DFT results

[PBEsol on HSE06 geometries] sapphire (alumina), Zr–Cl defect pair (Zr_{Al}–Cl_{O}), charge 0, spin 1, about C1 symmetry, nucleus: Al with 6 O at 1.82 to 2.00 Å, 3.72 Å from the atom with the most spin (remark: the ground state is unsure; the isotropic part lacks core polarization): isotropic hyperfine parameter a for ²⁷Al = 15.5 MHz, axial part b of the aluminum-27 hyperfine interaction (A∥ = A_iso + 2b) = 0.58 MHz
[DD-PBE0 on HSE06 geometries] wurtzite aluminum nitride (space group P6_3mc), vacancy–Zn defect pair (V_{Al}–Zn_{Al}), charge 0, spin 1, about Cs symmetry, nucleus: Al with 4 N at 1.85 to 1.90 Å, 4.66 Å from the atom with the most spin, mean of 2 alike (remark: the ground state is unsure; may be spin-contaminated; the isotropic part lacks core polarization): isotropic hyperfine parameter a for ²⁷Al = 14.5 MHz, axial part b of the aluminum-27 hyperfine interaction (A∥ = A_iso + 2b) = -0.76 MHz